{"formula": "MoSeTe", "case": "sheet, two layers, turned 180°, Te over Mo", "xc": "DFT (r2SCAN)", "remark": "doubtful", "electron affinity [eV]": 4.86}
{"formula": "CoPtGeSi", "sg": "P4mm", "xc": "DFT (PBE)", "remark": "doubtful: it includes the strain energy of another functional's geometry", "enthalpy of formation [eV atom⁻¹]": -0.28}
{"formula": "AlGaSb2", "sg": "P3m1", "xc": "WC", "computed band gap [eV]": 0.00}
{"formula": "ordered Sn₀.₅Si₀.₅C", "sg": "P4̄m2", "xc": "DFT (PBEsol)", "V/N [Å3/atom]": 12.9}
{"formula": "NbAl₅ intermetallic", "sg": "P6₃22", "xc": "DFT (PBEsol)", "remark": "doubtful", "electronic density of states near the Fermi level (within about 0.4 eV) [states/eV per atom]": 0.497}
{"formula": "GeSe", "case": "freestanding sheet, bilayer, 180° twist, Ge above a hollow site", "xc": "HSE06@PBE", "remark": "doubtful", "ionization potential (IP) [eV]": 5.87}
{"formula": "InGaSb2", "sg": "P3m1", "case": "1 + 1 superlattice", "xc": "DFT (PBEsol)", "ρ_calc [g/cm^3]": 5.665, "avg. NN distance rNN [Å]": 2.694, "lattice parameter a [Å]": 4.444, "lattice constant c [Å]": 7.337, "avg. distance from Ga to its 4 NNs [Å]": 2.686, "avg. distance from In to its 4 NNs [Å]": 2.779}
{"formula": "w-AlN", "lab value": "band gap 6.2 eV (wurtzite, 300 K, direct)", "xc": "PBE+D3", "computed band gap [eV]": 4.27}
{"formula": "Co₂Ir₂NiCu₃ intermetallic", "sg": "P1", "case": "superlattice with 2/2 periodicity", "xc": "DFT (PBE)", "magnetic moment [Bohr magnetons per atom]": 0.55}
{"formula": "NaMgSb", "sg": "P4/nmm", "xc": "PET-MAD-S 1.6 (machine-learned potential)", "enthalpy of formation [eV atom⁻¹]": -0.67}
{"formula": "ordered Si₀.₅Ge₀.₅", "sg": "P6̄m2", "lab value": "Si0.5Ge0.5 (alloy, amorphous): optical gap 1.45 eV (film, hydrogenated a-Si,Ge:H, about 50 at.% Ge, glow discharge, Tauc plot)", "xc": "hybrid DFT (HSE06)", "computed band gap [eV]": 0.98}
{"formula": "Cd3ZnTe2Se2", "sg": "Pm", "xc": "DFT (PBE)", "remark": "doubtful: it includes the strain energy of another functional's geometry", "enthalpy of formation [eV atom⁻¹]": -0.52}
{"formula": "cesium palladium platinum carbide Cs₄PdPtC₄", "sg": "P3̄m1", "case": "superlattice with 1/1 periodicity", "xc": "DFT (PBE)", "remark": "doubtful", "orientationally averaged effective hole mass (harmonic average) [m₀]": 0.507}
{"formula": "A15 Nb3Ga", "sg": "Pm-3n", "xc": "DFT (PBE)", "electronic density of states near the Fermi level (within about 0.4 eV) [states/eV per atom]": 1.306}
{"formula": "BiSbSe2Te", "case": "sheet, two layers, turned 180°, Se over Sb", "xc": "HSEsol", "remark": "doubtful", "electron affinity [eV]": 4.71}
{"formula": "molybdenum selenide MoSe₂", "case": "freestanding sheet", "xc": "PBE+D2", "electron affinity [eV]": 3.74}